Within revTPSS, Li2TiTeO6 [R3] is found to have a formation energy of -2.03 eV per atom.

ZnPbSTe [R3m, no. 160] was studied in PET-OMAD-S (machine-learned potential), where its formation energy equals -0.34 eV per atom.

Ag5LiF6 [P-3m1, no. 164] was studied in PW91, where its formation energy equals -1.40 eV per atom.

Within PBEsol, BaTeSe [Fmmm, no. 69] is found to have a formation energy of -1.24 eV per atom.